Calculated properties

gas-phase reaction SiH2I2 + HCl → SiHClI2 + H2; ωB97X-D3(BJ); activation entropy at 298 K and 1 bar relative to the separated reactants on the singlet surface: -131.8 J/(mol K); ZPE contribution to ΔH‡ relative to the separated reactants on the singlet surface: 1.2 kJ/mol